Hg₄CdMgTe₆ (P3m1) | SevenNet-0 (machine-learned potential) | bulk modulus B_0 34 GPa
ZnHg₂Cd₂Te₅ (R3m) | Stillinger-Weber (force field) | bulk modulus B_0 45 GPa
SnAg₂Ni₂Sb (P4mm) | MACE-MPA-0 (machine-learned potential) | bulk modulus B_0 99 GPa
ZnCdPt₂ (Pmmm) | PET-OMAD-S (machine-learned potential) | bulk modulus B_0 168 GPa
Zr₂Hf₂O (P4/mmm) | PBEsol | bulk modulus B_0 142 GPa
AlPt₂CdBa (I-4m2) | HSEsol | bulk modulus B_0 92 GPa
Au₂AgPd₆Mg₃ (C2/m) | EAM (force field) | bulk modulus B_0 123 GPa
Zn₂Ba₃Sb₄ (C2/m) | MACE-MPA-0 (machine-learned potential) | bulk modulus B_0 26 GPa
GaScAl2N4 (Cm) | PBEsol | bulk modulus B_0 233 GPa
SrC₆ (R-3m) | HSEsol | bulk modulus B_0 157 GPa
CuAuSc₂Ge₂ (P3m1) | PBEsol | bulk modulus B_0 114 GPa
AlCuNiTa (F-43m) | r2SCAN | bulk modulus B_0 193 GPa
BaLaIn4 (P6/mmm) | MACE-MPA-0 (machine-learned potential) | bulk modulus B_0 27 GPa
V₂GaAlO₈ (C2/m) | PBEsol | bulk modulus B_0 108 GPa
Bi₂Sb₂SeSTe₄ (P2/m) | rVV10 | bulk modulus B_0 34 GPa
AuTa (Pmmn) | PBEsol | bulk modulus B_0 217 GPa